First-principles data

| Formula | Symmetry | Case | Method | Result | experiment |
|---|---|---|---|---|---|
| rhombohedral Ce3Rh4 | R-3, #148 | (3-1-21) face | DFT (r2SCAN) | workfunction 2.78 eV | - |
| Bi7ScTi16O44 | P1 | - | r²SCANh | net spin moment 0.00 μB/atom | - |
| Yb2Si2O7 | C2/m | - | DFT (r2SCAN) | ΔEf -3.30 eV per atom | - |
| cubic Y2MgTe4 | Fd-3m, #227 | - | the study of doping limits (r²SCAN+rVV10, against HSE06's band edges) | EC − EF at the n-type doping limit -0.75 eV; p-type pinning energy relative to the VBM 0.01 eV; doping limit (lesser of n-type and p-type) -0.75 eV | - |
| Li4OI2 | I4/mmm | - | hybrid DFT (HSE06) | computed min. direct gap 5.59 eV | - |
| anti-K2NiF4-type Ba4Bi2O | - | - | r²SCAN+rVV10 | volumetric mass density 6.32 g/cc; energy relative to competing phases -56 meV atom⁻¹; energy of cohesion 4.12 eV per atom | - |
| Sr2MgWO6 | P21/c | - | r²SCAN+rVV10 | computed electronic band gap 3.46 eV | Sr2MgWO6 (phase not stated): optical gap = 3.6 eV (absorption onset, approximate) |
| tetragonal LiBS2 (lithium metathioborate) | I-42d, #122 | - | r²SCAN+rVV10, without spin-orbit coupling, averaged at 300 K, over all directions | average hole effective mass 0.54 m_e | - |